DFT results

Task: estimate the r²SCAN result for BaIr2Sn2 in I4/mmm, tetragonal.
Answer: mean Bader basin volume (Ba) 26.0 Å³, mean Bader basin volume (Ir) 24.5 Å³ and mean Bader basin volume (Sn) 22.7 Å³